Computed values

Within HSE06 on r2SCAN geometries, an O atom (bonded to 1 Ga and 2 Zn; 3.60 Å from the defect) at interstitial H (charge -1; as H on metal; nearest metals Zn at 1.6 Å, Ga at 1.7 Å, Ga at 3.1 Å, Zn at 3.2 Å and Zn at 3.4 Å) in amorphous ternary oxide containing gallium and zinc in a mole ratio of 1 to 5 (remark: such values missed their lab check; a learned potential made the glass; usually not the lowest form at this charge) is found to have a quadrupole coupling C_Q of ¹⁷O of 4.19 MHz.
the exchange reaction WO2Cl2(g) + SiH2I2(g) → WO2ClI(g) + SiH2ClI(g) was studied in transition-state theory with Eckart tunneling on PBE0-D3(BJ)//ωB97X-D3(BJ) (remark: not checked against measurements), where its log10 of the rate constant in cm³ molecule⁻¹ s⁻¹ (100 °C, high-pressure limit) equals -27.6, its log10 of the rate constant in cm³ molecule⁻¹ s⁻¹ (200 °C, high-pressure limit) equals -25.0, its log10 of the rate constant in cm³ molecule⁻¹ s⁻¹ (300 °C, high-pressure limit) equals -23.3 and its log10 of the rate constant in cm³ molecule⁻¹ s⁻¹ (400 °C, high-pressure limit) equals -22.1.
Within DFT (PBEsol), diffusion of the pair of substitutional Si and a vacancy on Ni sites along the coincidence interface of NiAl(110) with Si-terminated 3C-SiC(111) (domain-matched at 10:14 surface unit cells, 10.9° twist, SiC carrying strains of 1.4% and -0.6%) (remark: the same calculation in r2SCAN missed its lab check; an idealized interface; a path might leave an antisite behind; the defect's lowest form includes an antisite, and might come apart) is found to have a migration barrier in the easiest direction minus the bulk's of 0.58 eV and a migration barrier in the easiest direction minus the bulk's, plus the segregation energy of -0.46 eV.
Within HSE06 on r2SCAN geometries, an O atom (bonded to 3 Ga; 2.62 Å from the defect) (the higher in coupling of 2 such) at interstitial H (charge -1; as H on metal; nearest metals Ga at 1.6 Å, Ga at 2.6 Å, Ga at 2.7 Å, Ga at 2.8 Å and Zn at 2.9 Å) in amorphous ternary oxide containing gallium and zinc in a mole ratio of 5 to 1 (remark: such values missed their lab check; a learned potential made the glass; usually not the lowest form at this charge) is found to have a quadrupole coupling C_Q of ¹⁷O of 5.30 MHz.
Within DFT (PBEsol), interstitial P (P(i)) in B3 AlAs (in the q = -1 charge state) (remark: from a small supercell, whose images affect the defect strongly) is found to have a distance from P to As (the 2nd nearest As) of 3.07 Å and a stretching force constant between P and As (the 2nd nearest As) of 1.2 eV/Å².
Within transition-state theory on r2SCAN+rVV10, Ru/Au(111) (single adatom, B step, triangular microfacet) (remark: this method missed its lab check on barriers; the adatom is metastable, as it's lower once it enters or rearranges the surface) is found to have a rate per path of hopping on the terrace (25 °C) of 2.8e+10 s⁻¹ and a rate per path of hopping on the terrace (100 °C) of 6.8e+10 s⁻¹.
gaseous RhH(hfac)(NH2)(CO)2 (hfac: hexafluoroacetylacetonate) was studied in ωB97X-D3(BJ), where its dipole moment equals 3.99 D.
Within rev-vdW-DF2, an ordered monolayer of the phosphonic acid C11H23O3P (R-PO(OH)2 → RPO3H* + ½ H2, R = undec-10-enyl) on bare Cu(100) surface (1-molecule cell, 3.94 molecules/nm²) is found to have a number of gauche bonds in the tails of 0 per cell, a mean number of bonds to the surface of 3 per molecule and a mean bond length from the molecule's O to the surface's Cu of 2.12 Å.
Within ωB97M-V//ωB97X-D3(BJ), the gas-phase dissociation Te(NEtMe)2⁻ → Te(NEtMe)⁻ + NEtMe (remark: not checked against measurements) is found to have a dissociation energy at 0 K of 0.48 eV.
Interstitial Mn (Mn(i)) in Ge4 S1 Se3 (space group P-1) (atomically ordered alloy) was studied in r2SCAN+rVV10 with HSE06 band edges (remark: a lower state may be missing; less sure for a partly filled d or f shell), where its transition level above valence band (+2/+1) equals 0.67 eV, its transition level below conduction band (+2/+1) equals 0.79 eV, its transition level above valence band (+1/0) equals 0.93 eV and its transition level below conduction band (+1/0) equals 0.53 eV.
An O atom (neighbours Ga at 1.83 Å (which has 4 O), In at 2.06 Å (6 O), In at 2.13 Å (4 O); 3.26 Å from the defect) at an O vacancy with one H 2.7 Å away (charge 0; as H on metal; the missing O was bonded to 1 In, 1 Ga and 2 Zn; the metals nearest to the vacant site are Ga at 1.7 Å, In at 2.0 Å, Zn at 2.8 Å, Zn at 3.0 Å and Zn at 3.0 Å) in amorphous oxide with a metal composition of In:Ga:Zn = 3:1:2 was studied in LAK on r2SCAN geometries (remark: not checked against measurements; a learned potential made the glass; it may ionize in a larger cell; this form is never the stable one in HSE06), where its isotropic ¹⁷O hyperfine coupling equals -41.7 MHz, its principal ¹⁷O hyperfine value (smallest in size) equals -33.9 MHz, its principal ¹⁷O hyperfine value (middle in size) equals -34.1 MHz and its principal ¹⁷O hyperfine value (largest in size) equals -57.2 MHz.
Within DFT (r2SCAN), diffusion of the pair of substitutional Ti and a vacancy on Cu sites along the (211) twin boundary in θ-CuAl2 (remark: not checked against measurements; the defect's lowest form includes an antisite, and might come apart) is found to have a segregation energy from the same defect in bulk CuAl2 (negative if bound) of -0.77 eV.